| compound | space group | functional | result |
|---|---|---|---|
| CuIn2N4P | I-4 | r²SCAN | E_form -0.2 eV/atom |
| SrNiZn | C2/m | r²SCAN | magnetization M 0.0 Bohr magnetons per atom |